Q: What does ωB97X-D3(BJ) give for gaseous Ge(MeCp)2 (name: bis(methylcyclopentadienyl)germanium)?
A: The Hirshfeld atomic charge of Ge is 0.30 e and the Hirshfeld charge on each methylcyclopentadienyl ligand is -0.15 e.